DFT results

PBEsol gives RbLuO2 (P63/mmc) (remark: doubtful) a me* of 0.37 m₀.